Computed values

compound & space group & system & theory & magnetic moment per atom [μB per atom] & measured \\
\hline
RbMnGeO$_{4}$ & Pna2$_{1}$ & - & r2SCAN & 0.00 & - \\
Ag2CuF4 & Cmce & +1% biaxial strain in the (001) plane & RS-DDH & 0.14 & - \\
Heusler NbCo2Al & Fm-3m & -1% uniaxial strain along [001] & PBEsol & 0.50 & unstrained NbCo2Al (L2_1, Fm-3m): saturation moment per atom = 0.338 μB \\
MnW5 & Cmmm & spins alternating (001) planes & r2SCAN & 0.00 & - \\
NpCu$_{4}$Al$_{8}$ & I4/mmm & +3% (001) biaxial strain & r2SCAN & 0.33 & - \\
FeNbGe2 & Pmmn & spins 90° spiral & rev-vdW-DF2 & 0.00 & - \\
RbNaMnH$_{6}$ & F$\bar{4}$3m & constrained to the KNaMnH$_{6}$ lattice & TASK & 0.33 & - \\
IrCo$_{4}$Ni$_{3}$ & P3m1 & - & HSE06 & 1.40 & - \\